Simulation summary

According to DFT (PBEsol), a neutral Ti vacancy in TiTaIr2 (P4/mmm) (32-atom cell, from the pure elements) has an E_form of 2.46 eV. At the DFT (PBEsol) level, a neutral silicon-on-nitrogen antisite defect (next to 2 Si) in tetragonal ordered Sn0.5Ge0.5Si2N4 (I-4) (28-atom cell, from the pure elements) shows an E_form of 6.36 eV. According to WC, the neutral oxygen self-interstitial in orthorhombic ZrFe2O5 (Cmcm) (48-atom cell, from the pure elements) (remark: doubtful: it includes the strain energy of another functional's geometry) has an E_form of 0.41 eV. At the HSE06 hybrid DFT level, a neutral oxygen vacancy defect in cubic Y4O (Pm-3m) (35-atom cell, Y-rich) (remark: doubtful: it includes the strain energy of another functional's geometry) shows an E_form of -0.30 eV.